Calculated properties

Within HSE06-D3(BJ)//r²SCAN+rVV10, HfCl4 adsorbed on a full inhibitor layer of pivalic acid (bound by tBuCOOH + OH* → C5H9O2* + H2O; 2.8 per nm²), less one molecule per cell, on a-SiO2 (4.1 OH/nm²) (1.45 nm² of surface per supercell) (remark: not checked against measurements; one patch of a glass that a learned potential made; the slab has a lower form) is found to have a molecular adsorption energy (negative if bound) of -1.29 eV. Tricarbonyl(cycloheptatriene)molybdenum adsorbed on a full inhibitor layer of trimethoxy(propyl)silane (bound by Si(nPr)(OMe)3 → SiC5H13O2* + CH2O* + ½ H2; 2.0 per nm²), less one molecule per cell, on clean W(110) (1.48 nm² of surface per supercell) was studied in r²SCAN+rVV10 (remark: not checked against measurements; the adsorbed molecule has taken so much charge that it has all but reacted; the reference layer relaxed to a lower form), where its molecular adsorption energy (negative if bound) equals -5.63 eV.